First-principles data

KCs2Te3 (space group Cmcm, #63); r2SCAN+rVV10; average Bader volume of Cs 43.0 Å^3; average Bader volume of K 24.5 Å^3; average Bader volume of Te 53.4 Å^3
NiLa3 (space group Pnma, #62); r2SCAN; shortest La–Ni distance 2.71 Å
In5AuY6 (space group Cmmm, #65); r2SCAN; L* value 80; redness (a*) 2; colour coordinate b* 0.00; metric chroma C*ab 2
SbH2Cl6 (space group C2/c, #15); r2SCAN+rVV10 shifted to the HSE06 gap; refractive index at 589 nm normal to the bc plane 1.95; refractive index n along [010] at λ = 589 nm 2.05; n (E ∥ c, λ = 589 nm) 2.12